According to r²SCAN, SrCu4Zn2 (space group P21/c) has an energy of formation of -0.09 eV/atom. According to r²SCAN, CsLaSiO4 (space group P212121) has an energy of formation of -3.08 eV/atom. At the r²SCAN+rVV10 level, AlSiHSe (space group P-3m1) shows an energy of formation of -0.38 eV/atom. According to r²SCAN+U, NaBiFeTaO6 (space group R3) has an energy of formation of -2.21 eV/atom. At the r²SCAN level, Te9S (space group P3121) shows an energy of formation of 0.01 eV/atom. At the r²SCAN level, hexagonal Laves phase PrOs2 shows an energy of formation of -0.06 eV/atom. According to optB86b-vdW, Sn4Sb2Te (space group R-3m) has an energy of formation of -0.09 eV/atom. According to r²SCAN, NiAgAl2 (space group Fm-3m) has an energy of formation of -0.25 eV/atom. According to r²SCAN, NiCu5Be2 (space group P4/mmm) has an energy of formation of -0.14 eV/atom. At the r²SCAN level, SbBO4 (space group I41/amd) shows an energy of formation of -1.79 eV/atom. At the r²SCAN level, AgCuGeSe3 (space group Cc) shows an energy of formation of -0.26 eV/atom. According to r²SCAN, TlPbBi2NiNb3O13 (space group P1) has an energy of formation of -2.09 eV/atom.